Calculated properties

KHTe2O6F2 (space group P1) / r²SCAN+rVV10 / shear modulus 29 GPa / Young's modulus 73 GPa
trigonal NaHf2N3(0001) surface (space group P-3m1, trigonal) / DFT (PBEsol) / ionization energy 1.38 eV
orthorhombic Ca2ThB6C6(001) surface (space group Pbam, orthorhombic) / r2SCAN meta-GGA (remark: on (001), next to Th) / barrier to splitting gaseous CH4 in r2SCAN 0.28 eV / barrier to splitting adsorbed CH4 in r2SCAN 0.53 eV / transition-state energy for splitting CH4 in r2SCAN 0.28 eV
tetragonal AgGa5Se8 (space group I-4, tetragonal) / r²SCAN+rVV10 / theoretical band gap 1.01 eV
monoclinic Cd20PdSe21(100) surface (space group C2/m, monoclinic) / r2SCAN meta-GGA / surface energy 0.45 J/m2
pyrochlore neodymium iridate, neutral O vacancy / r2SCAN meta-GGA (remark: 4f moments left out) / change of the net moment by a vacancy 0.62 μB
PtIn14Ge6S28 (space group P-1) / r²SCANh / volume 23.2 Å³/atom
orthorhombic AgNiVO4 (space group Pnma, orthorhombic) / r²SCAN+rVV10 / net moment 0.00 μB/atom
BiCuCl4 (space group I41/a), (101) surface, sites: 1 / the study of adsorption in the RPA (on RPBE's orbitals and r²SCAN's structures) / adsorption energy of CO in the RPA -0.60 eV
tetragonal Nb7Mo2O9(001) surface (space group P4/mmm, tetragonal) / r2SCAN meta-GGA / surface energy 1.62 J/m2
spinel Er2CdS4 / HSE06 hybrid DFT (remark: 4f levels left out) / theoretical least direct gap 2.10 eV; vs experiment: band gap 1.8 eV (spinel)
monoclinic Al4GeO8 (space group C2/m, monoclinic) / r2SCAN meta-GGA / energy of formation -2.96 eV/atom